orthorhombic HfO$_2$ (space group Pca2$_1$), Sc$_{\mathrm{Hf}}$–Ti$_{\mathrm{Hf}}$ pair, charge 0, spin 1/2, about C1 symmetry, nucleus: Sc with 7 O at 2.05 to 2.38 Å, part of the defect, 2.38 Å from the atom with the most spin by HSE06 (remark: not checked against measurements; a lower, rearranged state exists; the electron may be partly the host's own) => quadrupole coupling eQVzz/h of ⁴⁵Sc -25.2 MHz, field-gradient asymmetry η 0.23